crystal  space group  case  observed  theory  remark  result
Na2Li2Ta3NbO12  R3  -  -  PBEsol  -  mass density 6.511 g/cm³; average nearest-neighbor distance ⟨dNN⟩ 1.983 Å; lattice parameter along the a axis 5.340 Å; c lattice constant 27.50 Å; average bond length from Ta to its 6 closest atoms 1.990 Å; average bond length from Nb to its 6 closest atoms 1.988 Å
YLuSe2F2  R-3m  -  -  PBEsol  -  directional harmonic mean hole mass ⟨1/mh*⟩⁻¹ 0.407 m_e
Cu3In2AlO6 (100)  C2/m  21.4 Å film  -  PBE  -  ionization energy 5.65 eV
TiSiO4  I-4m2  -  -  PW91  -  mixing energy relative to TiO2 and SiO2 in the I41/amd structure 40.31 meV/atom
MnNiTe2 (11-20)  R-3m  7.6 Å film  -  SevenNet-l3i5 (machine-learned potential)  -  E_surf 0.52 J m-2
CaCoNiP2  I-4m2  (100) surface, 7.7 Å film  -  PW91  -  E_vac − EF 3.95 eV
sodium sulfate-V (010)  -  9.8 Å film  -  MACE-MPA-0 (machine-learned potential)  -  E_surf 0.46 J m-2
Sn3SiGe2C2  Cmm2  -  -  PET-OMat-S (machine-learned potential)  -  cell volume per atom 20.5 A^3/atom
Cu3Au-type PtCu3 (111)  -  4.3 Å film  -  PBE  -  E_vac − EF 5.08 eV
Al2Cu  P2/m  -  Al2Cu (Al2Cu type, I4/mcm): band gap 0 eV (a metal, no gap)  LDA  -  calculated energy band gap 0.00 eV
niobium carbide  -  (110)-oriented film, about 13 Å thick, with V for the outermost Nb  -  PBEsol  -  average nearest-neighbor distance ⟨dNN⟩ 2.117 Å; height difference Δz between the highest and lowest atoms 10.82 Å; minimum distance d_min from a substitution site to any atom in the rest of the slab 1.966 Å
Fe3Co2 (010)  Fmmm  3.9 Å film  -  PBEsol  -  E_surf 2.61 J m-2
InGaPAs  P3m1  neutral Ga-on-In antisite, 36-atom cell  -  PBE  -  calculated HOMO-LUMO gap 0.000 eV
Ga3AlO6  Cm  Ga-site Pb (site 2 of 3), 1 in 9  -  r2SCAN  doubtful  total magnetic moment per cell 0.926 μ_B
GePb2 (100)  I-4m2  9.3 Å film  -  PBE  -  average nearest-neighbor distance ⟨dNN⟩ 2.883 Å; height difference between the highest and lowest nuclei in the film 6.359 Å; minimum interatomic distance 2.496 Å
Sn3Si7  Cm  -  -  r2SCAN  -  lattice parameter along the a axis 7.082 Å; b-axis length 4.089 Å; c lattice constant 16.93 Å
Al3As2P  Cmc21  -  -  r2SCAN+D3(BJ)-ATM  -  directional harmonic mean hole mass ⟨1/mh*⟩⁻¹ 0.379 m_e; GH 45.93 GPa; Hill-averaged Young's modulus 116.2 GPa; highest Γ-point phonon frequency of the simulation cell 430.6 cm⁻¹; mixing energy relative to AlP and AlAs in the P63mc structure 1.992 meV/atom
TiNb2TaC4  P2/m  Ta-site Sc, 1 in 4  -  r2SCAN+D3(BJ)+SOC  doubtful: it includes the strain energy of another functional's geometry  substitution energy E_sub -0.50 eV
Ga2TeSe  P-6m2  -  -  PET-OMat-S+D3(BJ) (machine-learned potential)  -  cell volume per atom 27.2 A^3/atom
Ca2AgGe (010)  Amm2  3.9 Å film  -  PET-OMAD-S (machine-learned potential)  -  E_surf 0.67 J m-2
MoSSe  P-3m1  2D sheet, 3 layers  -  HSE06@PBE  doubtful  ionization energy 5.52 eV
CsCl-type RhIn  Pm-3m  (110) surface, 9.0 Å film  -  PBEsol  -  E_surf 1.29 J m-2
TiPtSi2  Pmn21  -  -  PBEsol  -  average DOS within approximately ±0.2 eV of the Fermi level 0.435 states/eV per atom
Hf2Sn2S3Te3Se2  Pm  -  -  PBE+D3(BJ)  -  average DOS within approximately ±0.4 eV of the Fermi level 0.244 states/eV per atom; mixing energy relative to Hf2Sn2S3Se5 and Hf2Sn2S3Te5 in the Pm structure 5.917 meV/atom